Within PBE, the (11-20) surface of ZnCd2Se2Te [P3m1] (6.6 Å film) is found to have an electron affinity of 4.03 eV. Within SevenNet-0 (machine-learned potential), the (100) surface of tetragonal Hf3Si2 [P4/mbm] (3.5 Å film) is found to have a surface energy of 2.49 J/m².